| Compound | Space group | Case | Theory | Remark | Result |
|---|---|---|---|---|---|
| MnCuZn6 | #123 | +2% biaxial strain in the (001) plane, other dimensions held | GGA-PBEsol | doubtful: it relaxed to a cell whose proportions differ from the given one's by over 8% | minimum optical phonon frequency ω_min at the Γ point (imaginary modes negative) 102.3 cm^-1 |
| BiNO2F6 | Cmmm | - | PBEsol+D3(BJ) | doubtful: it relaxed to a cell whose proportions differ from the given one's by over 8% | minimum optical phonon frequency ω_min at the Γ point (imaginary modes negative) -43.81 cm^-1 |
| Sc3Au2Rh | #123 | - | SevenNet-0 (machine-learned potential) | - | minimum optical phonon frequency ω_min at the Γ point (imaginary modes negative) 37.24 cm^-1 |
| MnPd2Sn | #225 | - | HSE06 | - | minimum optical phonon frequency ω_min at the Γ point (imaginary modes negative) 99.28 cm^-1 |
| LuCuO2 | R-3m | +2% biaxial strain in the (10-10) plane, other dimensions held | HSE06 | - | minimum optical phonon frequency ω_min at the Γ point (imaginary modes negative) 110.8 cm^-1 |
| Cu2BiAlOSe3 | #1 | - | SevenNet-0 (machine-learned potential) | - | minimum optical phonon frequency ω_min at the Γ point (imaginary modes negative) 45.31 cm^-1 |
| ZrHfNbN3 | #156 | -2.25% biaxial strain in the (0001) plane | r²SCAN | - | minimum optical phonon frequency ω_min at the Γ point (imaginary modes negative) 121.2 cm^-1 |
| RbY2AgS4 | P-6m2 | - | PET-OMAD-S (machine-learned potential) | - | minimum optical phonon frequency ω_min at the Γ point (imaginary modes negative) -31.54 cm^-1 |
| CuSnBi | F-43m | at 3 GPa | r²SCAN | - | minimum optical phonon frequency ω_min at the Γ point (imaginary modes negative) 86.72 cm^-1 |
| Fe5S4 | #87 | - | GGA-PBEsol | - | minimum optical phonon frequency ω_min at the Γ point (imaginary modes negative) 162.8 cm^-1 |
| BeCd2Te3 | #156 | - | GGA-PBEsol | - | minimum optical phonon frequency ω_min at the Γ point (imaginary modes negative) 20.68 cm^-1 |
| Sr4S3Se | #123 | at 0.5 GPa | r²SCAN+D4 | - | minimum optical phonon frequency ω_min at the Γ point (imaginary modes negative) 57.59 cm^-1; ε∞ (isotropic average) 4.412; isotropically averaged refractive index n(λ → ∞) 2.100; linear birefringence (e-ray index minus o-ray index) -0.002 |
| Ga2GeS | #166 | on the lattice of Sc2GeS | GGA-PBEsol | - | minimum optical phonon frequency ω_min at the Γ point (imaginary modes negative) 57.79 cm^-1 |
| NbCr2C2N | #38 | - | PET-OMat-S (machine-learned potential) | - | minimum optical phonon frequency ω_min at the Γ point (imaginary modes negative) 268.7 cm^-1 |
| KLiSe6At2 | #146 | - | r²SCAN | - | minimum optical phonon frequency ω_min at the Γ point (imaginary modes negative) -56.70 cm^-1 |
| L12 PtPd3 | Pm-3m | -3% biaxial strain in the (001) plane | optB86b-vdW | - | minimum optical phonon frequency ω_min at the Γ point (imaginary modes negative) 125.5 cm^-1 |